DFT results

Compound & Symmetry & Case & Method & Remark & Specific surface energy [J m⁻²] \\
\hline
Pd2NiTe2 & Ibam & (010) surface, 11.3 Å film & MACE-MPA-0 (machine-learned potential) & - & 0.2 \\
ordered In$_{0.5}$Ga$_{0.5}$P(110) slab & No. 26 & 10.3 Å thick & r²SCAN & - & 0.7 \\
EuPdGe3 & I4mm & (100) surface, 6.6 Å film & r²SCAN & - & 0.8 \\
Co$_{2}$YBGe(100) slab & No. 107 & 5.6 Å thick & HSE & doubtful: it includes the strain energy of another functional's geometry & 2.3 \\